DFT results

r²SCAN predicts that CoRhO2 (R-3m, #166) has a magnetic moment of 0.0 μB/atom.
r2SCAN+U predicts that Na2NiIO6 (P2_1/c, #14) has a magnetic moment of 0.1 μB/atom.
GGA-PBE gives MgGaGe (P4/nmm, #129) a magnetic moment of 0.0 μB/atom.
r2SCAN+rVV10 predicts that LiCuBr4 (P-1) has a magnetic moment of 0.0 μB/atom.